Formula & Symmetry & System & Functional & Result \\
\hline
tetragonal NaCu$_{2}$SbSe$_{4}$ & I$\bar{4}$2m & - & DFT-HSE06 & mean atomic volume 25.6 Å3/atom \\
NiNb3F18 & P-1 & (001) surface & r2SCAN+rVV10 & semilocal IP 10.28 eV; electron affinity χ from a semilocal functional 9.31 eV \\
orthorhombic Sc$_{5}$HfTaN$_{8}$ & Immm & - & DFT-r2SCAN & net magnetic moment μ 0.00 μB per atom \\
Sc2Ni2Pd7Zn7 & Cmmm & - & DFT-r2SCAN & calculated density 9.17 g/cm^3; energy relative to competing phases 28 meV per atom; cohesive energy of the solid 3.72 eV atom⁻¹; Fermi-level density of states 0.31 per eV per atom \\
tetragonal K$_{8}$Ta$_{7}$MoO$_{23}$N & P4mm & - & r2SCANh & calculated electronic band gap E$_{g}$ with SOC included 2.53 eV; calculated density 6.73 g/cm^3; energy relative to competing phases 25 meV per atom \\
rhombohedral Ba$_{3}$SrTe$_{2}$Se$_{2}$ & R$\bar{3}$m & - & r2SCAN+rVV10 & mean atomic volume 38.0 Å3/atom \\
rhombohedral LaCdON & R$\bar{3}$m & - & DFT-r2SCAN & calculated electronic band gap 1.21 eV \\
cubic V$_{7}$Te & F4$_{1}$32 & - & DFT-r2SCAN & mean atomic volume 14.1 Å3/atom \\